crystal  case  method  remark  lowest resonant phonon-scattering frequency (sharp or broad, from the scattering phase shifts) [THz]
4H-carborundum  Zn_{C}, 4H structure, defect on C_h with net charge +1 and 3 unpaired electrons  r2SCAN + T-matrix  not checked against measurements; the defect's scattering is probably a little low; a charged defect's resonance can depend on the cell's size; leaves out scattering by the defect's spin or reorientation  4.2